At the r2SCAN+rVV10 level, a surface O atom (bonded to H and 2 Al, and to Ta of the adsorbate; donating 2 H bonds to O; 0.1 Å above the adsorbate-free surface's top heavy atom; one of 2 alike) beside the adsorbed product of the step O-H* + Ta(NtBu)(NEt2)3 → O-Ta(NtBu)(NEt2)2* + HNEt2 on hydroxylated α-Al2O3(0001) surface with 15.3 bridging OH groups per nm² (at a coverage of 0.73/nm²) (remark: the product may have lower forms) shows a bonded O–H distance of 0.98 Å, a minimum O–Al bond length of 1.85 Å, a maximum O–Al bond length of 2.01 Å, an interatomic distance of the O-Ta bond (substrate to adsorbate) of 2.40 Å and a minimum d(H···A) for hydrogen bonds donated to O of 2.04 Å.

According to r2SCAN+rVV10, a surface O atom (bonded to H and Zr, and to Ti of the adsorbate; 0.9 Å above the adsorbate-free surface's top heavy atom) beside intact adsorbed TiCl4 on ZrO2(-111) (monoclinic, hydroxylated, bridging OH at 4.5 nm⁻²) (at a coverage of 0.75/nm²) (remark: a bond of the surface opens) has a bonded O–H distance of 0.96 Å, a bonded O–Zr distance of 2.17 Å and an interatomic distance of the O-Ti bond (substrate to adsorbate) of 1.98 Å.